Calculated properties

We ran GGA-PBEsol on TiMoAlC [P-3m1] and found that its lattice constant a is 3.021 Å, its lattice parameter c is 13.45 Å, its crystal density is 5.714 g/cm3, its mean nearest-neighbour distance is 2.261 Å and its minimum atomic pair distance r_min is 2.087 Å. When a Mn_Si center (site 4 of 6) in Si₆Ge₅Sn [P3m1] (on 1 of 18 sublattice sites) is calculated with GGA-PBEsol, the lattice constant a is 3.933 Å, the lattice parameter c is 19.76 Å, the ⟨d⟩ from the doped site to its 4 NNs is 2.485 Å and the ΔV/V (per-atom volumes) is -0.689 %. We ran r²SCAN on an As_Se center (next to 4 Zn) in MgZn₄Se₃Te₂ [Cm] (with 6.67% arsenic) and found that its lattice constant a is 13.86 Å, its b-axis length is 4.160 Å, its lattice parameter c is 10.24 Å, its ⟨d⟩ from the doped site to its 4 NNs is 2.400 Å and its ΔV/V (per-atom volumes) is -0.116 %. When a Br_S center in K₂MnS₂ [Ibam] (with 12.5% bromine) is calculated with GGA-PBEsol, the lattice constant a is 6.953 Å, the b-axis length is 12.61 Å, the lattice parameter c is 6.032 Å, the ⟨d⟩ from the doped site to its 2 NNs is 2.715 Å and the ΔV/V (per-atom volumes) is 0.426 %.